Simulation summary

Task: estimate the PBEsol on r²SCAN+rVV10 geometries result for a free-standing (100) film of 5 cation layers cut from tetragonal (P42/nmc) ZrO2 (indexed on a 3.6 × 3.6 × 5.2 Å cell, bare) (remark: not checked against measurements).
Answer: surface energy (mean of both faces) 1.5 J/m², energy relative to the bulk monoclinic (P21/c) phase 785.8 meV per cation, energy of the crystal that it was cut from relative to the bulk monoclinic (P21/c) phase 78.7 meV per cation and magnitude of the difference between its faces' vacuum levels 0.00 eV

Task: estimate the PBEsol on r²SCAN+rVV10 geometries result for a Pca2_1 Hf0.5Zr0.5O2 (010) slab in vacuum (6 cation layers) (polar axis c, Hf and Zr in alternate planes, in-plane lattice relaxed, with areas as cut, bare) (remark: not checked against measurements).
Answer: surface energy (mean of both faces) 1.8 J/m², energy relative to the bulk monoclinic (P21/c) phase 549.8 meV per cation, energy of the crystal that it was cut from relative to the bulk monoclinic (P21/c) phase 55.2 meV per cation and magnitude of the difference between its faces' vacuum levels 0.00 eV

Task: estimate the one-shot HSE06 on r²SCAN+rVV10 orbitals and geometries result for a free-standing (110) film of 6 cation layers cut from tetragonal (P42/nmc) HfO2 (indexed on a 3.6 × 3.6 × 5.2 Å cell, with 2 × (O replaced by 2 F) on each face per 26 Å² cell) (remark: not checked against measurements; it may have no barrier to the lower form; only metastable).
Answer: surface energy (mean of both faces, relative to the crystal and free HF and H2O at 0 K) -1.4 J/m² and energy relative to the bulk monoclinic (P21/c) phase and free HF and H2O at 0 K -225.4 meV per cation